{"compound": "InGa3Al2P6", "space_group": "C222", "system": "neutral Ga-on-Al antisite, 24-atom cell", "method": "Hartree-Fock", "calculated largest energy gap near the Fermi level [eV]": 7.642, "calculated gap between the highest occupied and lowest unoccupied levels [eV]": 7.642}